Crystal	Space group	Case	Theory	Remark	Atomic volume [Å³/atom]
Cd2MnSe3	P63mc	-	DFT-r2SCAN	not the ground state	27.8
Cu2AgLi2	#139	-	HSEsol	-	13.3
TaCu2	P63/mmc	-	HISS+SOC	-	13.9
Bi4MgO8	#2	biaxially strained by -2% in the (001) plane	HISS	-	14.6
Al5As2Bi3	#160	-	PET-OMat-S (machine-learned potential)	-	29.3
Sc2AgAsSe2	#119	[100] axis strained uniaxially by +2%	revTPSS	-	27.6
elpasolite cesium silver bismuth bromide	-	at a pressure of 2 GPa	DFT-PBEsol	-	32.9
ordered BeS0.5Te0.5	#122	biaxially strained by +3.6% in the (001) plane	PET-OMat-S (machine-learned potential)	-	18.9
GaLaMgCa	#216	-	PBEsol+D3	-	26.1
RuTaNbC	#187	-	r2SCAN+SOC	-	13.8
PbZrBa2O6	#225	[111] axis strained uniaxially by -1%	DFT-r2SCAN	-	15.2
CuAg2Co3	#12	-	BEEF-vdW	-	13.9
NaN3 (sodium azide)	#123	-	DFT (LDA)	-	12.4
MgBaSO	#63	-	DFT-r2SCAN	-	20.5
TiNaKF6	#149	-	DFT (LDA)	-	15.1
Bi2CdCaCs2	#115	-	N12	-	41.5
ordered AlTe0.25Se0.25S0.5	#160	at a pressure of 4 GPa	rev-vdW-DF2	-	22.6
BaMgTiSe4	P4/nbm	-	DFT-r2SCAN	-	31.6
NbHfCo4Si4	#65	-	DFT-HSE06	-	12.7
LuFCl2	C2/c	-	DFT-PBEsol	-	19.1
ordered Mg0.5Zn0.5Hf0.25Zr1.75	#107	[001] axis strained uniaxially by +2%	DFT-r2SCAN	-	21.8
InB2P3	#156	-	DFT-HSE06	-	15.8
GaIn2Zr	#139	-	TPSS	-	20.5
Mg3ZnO4	Pm-3m	at 10 GPa	PET-OMat-S+D3(BJ) (machine-learned potential)	-	9.0